Calculated properties

| compound | symmetry | case | method | remark | result |
|---|---|---|---|---|---|
| Ga3PAs2 | P3m1 | - | LDA+SOC | - | calculated band gap E_g 0.27 eV |
| RbAgAu₆S₄ | Cm, monoclinic | - | PBE | - | electron effective mass m* 0.37 m₀ |
| Ba₂AlTaO₆ | P4/mmm, tetragonal | - | HSE06@PBE | - | calculated band gap E_g 2.73 eV |
| HfZrSnGeO₈ | Pm, monoclinic | [001] axis strained by -1.5%, remaining dimensions unchanged | PBEsol | - | calculated lowest direct band-gap energy E_dir 2.181 eV |
| simple cubic As | - | - | SCAN | doubtful | density of electronic states g(E) within roughly 0.2 eV on either side of the Fermi level 0.391 states/eV per atom |
| C14 SrMg2 | P63/mmc | - | PBEsol+D3(BJ)+U | - | density of electronic states g(E) within roughly 0.4 eV on either side of the Fermi level 0.737 states/eV per atom |
| CaPbZr₂O₆ | Amm2, orthorhombic | - | MACE-MPA-0 (machine-learned potential) | without LO-TO splitting | ω_max(Γ) 724 cm^-1 |
| Ca₂AuAs | Fm3̄m, cubic | (110) plane strained biaxially by +3%, remaining dimensions unchanged | PBEsol | doubtful: the gap is so narrow that the bands may be crossed or inverted | calculated band gap E_g 0.03 eV |
| Cd₂HgF₆ | Immm, orthorhombic | - | LDA | - | volume 12.8 A^3/atom |
| GeSi₃O₈ | C2, monoclinic | +0.8% (001) biaxial strain | LAK | - | calculated band gap E_g 5.60 eV |
| GaAl6P7 | Cm | -3% biaxial strain in the (010) plane | r2SCAN | - | lattice constant a 16.36 Å; lattice parameter b 3.952 Å; lattice parameter c 9.196 Å; density 2.701 g/cm3; mean nearest-neighbour distance 2.325 Å; d_min(Ga–first shell) 2.324 Å |
| CaHfCu10 | P6/mmm | - | PET-OMat-S (machine-learned potential) | - | elastic constant C44 41.07 GPa |